Calculated properties

Task: estimate the r²SCAN result for ScTi4N5 (C2/m, monoclinic).
Answer: modulus of rigidity (G) 192 GPa and E 467 GPa

Q: What does HSE06, with r2SCAN's spin-orbit correction give for SbAsSe3 (Pnma, orthorhombic)?
A: The calculated energy gap of the cell's light-absorbing material is 0.89 eV.

Task: estimate the r2SCAN+U result for UMoO5 (Pcca).
Answer: magnetic moment per atom 0.0 μ_B/atom

Q: What does diffusion Monte Carlo on cohesion (with LDA's fixed nodes) give for K2Mg3S4 (P2/c, monoclinic)?
A: The cohesive energy E_coh from diffusion quantum Monte Carlo is 3.61 eV per atom.

Task: estimate the HSE06, with r2SCAN's spin-orbit correction result for WMo3Se8 (P-6m2).
Answer: calculated energy gap of the cell's light-absorbing material 1.33 eV

Q: What does r²SCAN give for Fe4Ni (R-3m, rhombohedral)?
A: The modulus of rigidity (G) is 82 GPa and the E is 213 GPa.

Q: What does HSE06 give for TlSbTe2 (R-3m, rhombohedral)?
A: The calculated E_g^dir is 0.42 eV.

Task: estimate the r²SCAN result for the (11-2) face of V8MoTc2 (C2/m, monoclinic).
Answer: surface energy σ 3.2 J m⁻²